Computed values

Formula; Space group; System; Theory; Result
intermetallic Sr2Ni6Sn; C2/m; -; DFT-r2SCAN; "ρ_calc 7.107 g/cm^3; mean nearest-neighbour (NN) spacing 2.521 Å; lattice parameter a 9.560 Å; b lattice parameter 5.561 Å; c lattice constant 5.873 Å; β (conventional cell) 104.7 degrees"
indium aluminum phosphide (InAl2P3); R3; neutral V(P) defect (site 3 of 4), periodic cell with 48 atoms; vdW-DF2; "total spin moment m_s of the cell 0.996 Bohr magnetons; maximum site-projected spin moment 0.047 Bohr magnetons"
intermetallic PdAuIn; R-3m; -; DFT-PBEsol; calculated bandgap energy 0.00 eV
intermetallic NbMo6; R-3; neutral V(Nb) defect, periodic cell with 35 atoms; DFT-r2SCAN; "average outward relaxation of the first-neighbor shell around the defect -0.037 Å; largest displacement of a host atom 0.108 Å"